DFT results

According to r²SCAN, an O atom (bonded to 1 In, 1 Ga and 2 Zn; 3.28 Å from the defect) at an O vacancy holding two H (charge +2; as one H on metal and a hydroxyl; the missing O was bonded to 2 In and 1 Ga; nearest metals Ga at 1.8 Å, In at 2.1 Å, In at 3.0 Å, Ga at 3.7 Å and Ga at 3.7 Å) in amorphous InGaZnO4 (remark: such values missed their lab check; a learned potential made the glass) has a ¹⁷O quadrupolar coupling constant C_Q of 3.55 MHz and a quadrupolar asymmetry of 0.30.